Computed values

## SiO2/Si(110) interface, interstitial H (charge +1; 1.2 Å into the Si from the interface; nearest its centre are H at 0.0 Å, Si at 1.6 Å and Si at 1.6 Å) in a stack
PBEsol on HSE06 geometries results
remark: atoms' shifts narrowly missed their lab check; one small model of the interface; includes a wider rearrangement of the stack
initial-state Si 2p binding energy shift due to the defect, for a single atom 3.3 Å from the defect centre: 0.55 eV
defect-induced Si 2p XPS binding energy shift in the initial-state approximation, averaged over the 2 atoms forming the lower-valued of 2 sets located 3.5 Å from the center of the defect: 0.36 eV
initial-state Si 2p core-level shift (CLS) in binding energy due to the defect for a single atom at 3.5 Å from its centre (higher in value of 2 inequivalent sites there): 0.54 eV
defect-induced initial-state Si 2p binding-energy shift averaged over 2 atoms 3.6 Å from the defect center: 0.39 eV
initial-state O 1s binding energy shift due to the defect, for a single atom 3.6 Å from the defect centre: 0.51 eV
initial-state Si 2p binding energy shift due to the defect, for a single atom 3.7 Å from the defect centre: 0.61 eV